Simulation summary

With RPBE, we obtain for B occupying an interstitial site at the (131) twin boundary of C54-structured TiSi2 (coverage of 1.37 solute atoms per nm², with c the longest axis and a the shortest) (remark: not checked against measurements) a segregation energy relative to the equivalent site in bulk TiSi2 (negative if bound), most stable site of -0.31 eV.